Crystal	Space group	System	Theory	Remark	Result
P4mm PbTiO3(100) on I4mm Pb2ZrTiO6(110) [perovskite (100)]	-	-	r2SCAN+rVV10 with HSE06 band edges	-	valence-band offset (PbTiO3 minus Pb2ZrTiO6) 0.10 eV; conduction-band offset (PbTiO3 minus Pb2ZrTiO6) -0.17 eV
nickel iridium boride Ni2IrB	Cmcm, #63	-	r2SCAN	-	EFG V_zz (Ir) 7.76 ×10²¹ V/m²; Ir quadrupolar asymmetry parameter η_Q 0.16
BaIrGa4 intermetallic	Pmma, #51	-	r2SCAN	-	absolute value of the nuclear quadrupole coupling constant of iridium 99.3 MHz; maximum iridium nuclear quadrupole resonance (NQR) frequency 50.6 MHz
NbMnCoIr intermetallic	Pmmm, #47	-	r2SCAN	-	EFG V_zz (Ir) 13.9 ×10²¹ V/m²; Ir quadrupolar asymmetry parameter η_Q 0.61; absolute value of the nuclear quadrupole coupling constant of iridium 275 MHz; maximum iridium nuclear quadrupole resonance (NQR) frequency 146 MHz
VRhGe	Pnma	-	r2SCAN	-	θ_CW -347 K
X2-Lu2SiO5	C2/c, #15	arsenic substitutional on silicon, in the growth that favours it most	r2SCAN with HSE06 band edges	-	defect formation energy with E_F halfway between the VBM and CBM 0.62 eV
NiGeO3	Pmma, #51	-	r2SCAN+U	-	θ_CW -30 K
rhombohedral LaAlO3	-	complex of hydrogen at an interstitial site and hydrogen at an interstitial site	HSE06	-	μ_spin(q = +2) 0 μB; μ_spin(q = 0) 0 μB
monoclinic Cu2SiS3	-	-	r2SCAN	signs depend on the cell's orientation	purely electronic Pockels coefficient r51 -0.51 pm/V
Co2ZnSn intermetallic	P4/mmm, #123	-	r2SCAN with spin–orbit coupling	-	magnetocrystalline anisotropy energy per unit volume 0.50 MJ/m³; magnetic anisotropy ΔE 0.084 meV per magnetic atom
cerium copper silicide CeCu2Si2	I4/mmm, #139	-	vdW-DF-cx	-	net magnetization 0.0 μB/atom
WFe5 intermetallic	P4/mmm, #123	-	r2SCAN with spin–orbit coupling	-	magnetocrystalline anisotropy energy per unit volume -2.73 MJ/m³; magnetic anisotropy ΔE -0.25 meV per magnetic atom